When the elementary step Al(CH3)3* + TiI4* → Al(CH3)3I* + TiI3* on Al-terminated Al3Ti(110) is calculated with harmonic transition-state theory on RPBE//rev-vdW-DF2 (remark: close to its periodic image, so may depend on the cell's size; the path may rise further; a much lower path may exist; only an estimate, as no saddle converged), the log10(kf/s⁻¹) at 200 °C, per site at unit coverages is -5.7, the log10(kf/s⁻¹) at 300 °C, per site at unit coverages is -2.4, the log10(kf/s⁻¹) at 400 °C, per site at unit coverages is -0.2 and the 300 °C reverse rate constant per site at unit coverages, log10(k/s⁻¹) is -4.7. When N on O's site in amorphous InGaZnO4 (cooled at 270 K/ps) (at an O site originally bonded to Zn at 1.89 Å, Zn at 1.95 Å, Zn at 2.10 Å, In at 2.17 Å) is calculated with HISS (remark: a learned potential made the glass; not checked against measurements, and a related check on crystals missed; one site in one model), the O vacancy filling energy relative to ½N2 (q = 0 empty, q = -1 filled, EF at the CBM, negative if exothermic) is -0.44 eV and the O vacancy filling energy relative to ½N2 (q = +2 empty, q = -1 filled, EF at the CBM, negative if exothermic) is -1.53 eV. We ran r2SCAN+rVV10 on a free-standing (001) film of 6 cation layers cut from polar orthorhombic (Pca21) HfO2 (polar axis c, with 1 × (O replaced by N on the positive face and O replaced by F on the negative face) per 26 Å² cell) (remark: not checked against measurements) and found that its polar displacement at the film center normalized to the bulk value (along the bulk polar direction) is 110 %, its modulus of the in-plane polar displacement uIP (cations relative to anions, slab centre) is 0.013 Å and its relative cation–anion displacement at the centre of the film (positive for cations shifted towards the positive surface) is 0.317 Å. We ran DFT (r2SCAN) on a Zn atom (bonded to 4 O; to 5 O without the defect; 2.44 Å from the defect) at an O vacancy (charge +2; the missing O was bonded to 2 In, 1 Ga and 1 Zn; nearest metals Ga at 2.1 Å, Zn at 2.4 Å, In at 2.4 Å, In at 2.6 Å and Ga at 3.2 Å) in amorphous In-Ga-Zn-O (In:Ga:Zn = 2:1:2) (remark: not checked against measurements; a learned potential made the glass; without the cell's charged background, about 0.2 eV higher per unit of positive charge; with the core hole its sign may differ) and found that its initial-state Zn 1s core-level binding energy shift relative to the Zn average in the defect-free film is -0.01 eV and its initial-state ΔBE(Zn 1s) vs. the same atom without the defect is 0.29 eV. We ran HSE06-D3(BJ)//r2SCAN+rVV10 on the reaction [C5H12O2Si]H* + RuO4 → [C5H12O2Si]ORuO2(OH)* at a full inhibitor layer of trimethoxy(propyl)silane (bound by Si(nPr)(OMe)3 + H* → SiC5H13O2* + CH4O; 2.8 per nm²) on a-SiO2 (4.1 OH/nm²) (slab cell with a surface area of 1.45 nm²) (remark: not checked against measurements; an unconfirmed saddle; one patch of a glass that a learned potential made; the slab has a lower form) and found that its transition-state energy referenced to the reactants at infinite separation is 0.41 eV and its activation barrier relative to the adsorbed state is 0.79 eV. We ran RPBE on a supported Al_6 cluster on bare TiN(100) (lowest-energy geometry found, no chemical reaction with the support) (remark: the same calculation in r2SCAN+rVV10 missed its lab check) and found that its Eb/n relative to isolated adatoms (positive = attractive) is 0.62 eV, its excess energy per atom relative to the bulk metal is 0.44 eV, its binding energy per atom relative to free atoms (positive = bound) is 2.72 eV, its energy required to break up into separate 4- and 2-atom clusters on the surface is 0.54 eV and its energy required to break up into separate 3- and 3-atom clusters on the surface is 1.02 eV. We ran r2SCAN+rVV10 on a single Ru adatom on Co(0001) with Cu in a quarter of its top layer (remark: this method missed its lab check on metal adatoms; the added element's arrangement is assumed) and found that its adsorption energy referenced to the isolated gas-phase atom (negative if bound) is -4.952 eV. When interstitial C in 4H-SiC in P63mc (net spin 1 μB at charge +1 and 2 μB at charge 0) is calculated with hybrid DFT (HSE06) (remark: the spin is unsure), the configuration-coordinate difference ΔQ between the q = +1 and q = 0 equilibrium geometries is 0.90 amu^½ Å and the maximum ionic displacement between the +1 and 0 charge states is 0.08 Å. When a free-standing Hf0.5Zr0.5O2 slab (parent phase: non-polar orthorhombic Pbcn, orientation: (110), cation layers: 2) (indices defined for lattice constants 5.0, 5.7, 5.2 Å, hafnium and zirconium occupying alternate planes, nothing adsorbed) is calculated with LDA on r2SCAN+rVV10 geometries (remark: not checked against measurements; the film left that phase as it relaxed, and what it became depends on the search), the surface excess energy per unit area relative to the parent crystal, averaged over both sides is 1.412 J/m2, the total energy relative to the bulk m-phase (P21/c) is 1059.9 meV per cation and the absolute electrostatic potential energy difference between the vacuum regions on either side of the slab is 0.00 eV. When a neutral P atom on N's site in clean GaN(10-10) (1.32 nm² cell) is calculated with r2SCAN+rVV10, the mean bond distance from P in the top atomic layer to neighbouring host atoms is 2.29 Å, the average bond length between P in the second atomic layer and its host neighbors is 2.24 Å, the d_mean of the P–host bonds, P in the 3rd atomic layer is 2.23 Å, the mean length of the P atom's bonds to the host (in the fourth atomic layer) is 2.21 Å and the average bond length between a P atom in the sixth atomic layer and its host neighbors is 2.20 Å. We ran rev-vdW-DF2 on the reaction CCH2CH2CCCH2CHC* → CCH2CH2CCCHCHC* + H* on Ir(111) and found that its stretched C-H bond length in the TS geometry (bond breaking) is 1.46 Å, its ν_imag of the transition state (magnitude, slab frozen) is 974 cm⁻¹, its net adsorbate charge at the transition state from Bader analysis is -0.74 e and its zero-point energy correction to the forward activation energy is -0.19 eV. We ran HSE06//r2SCAN+rVV10 on the removal of one surface atom as ZnF2(g) on wurtzite-phase ZnO(0001), hydroxylated at 5.6 bridging OH per nm², with a subsequently adsorbed load of 1.8 HF per nm² (A = 1.08 nm² per surface cell) (remark: not checked against measurements; a rebuilt layer, which a real surface needn't reach; an upper bound; the polar slab has an unscreened field) and found that its lowest removal energy found among the sites, with any ligands supplied by the surface is 4.21 eV.